ZrWGe2Si2 in C2/m by PBEsol → mean distance d_avg of the 12 nearest atoms from the W site 2.805 Å
W4CuAgAl6 in C2/m by r2SCAN → mean distance d_avg of the 12 nearest atoms from the W site 2.777 Å
ordered WSi0.5Ge0.5 in P2/m by r2SCAN → mean distance d_avg of the 12 nearest atoms from the W site 2.810 Å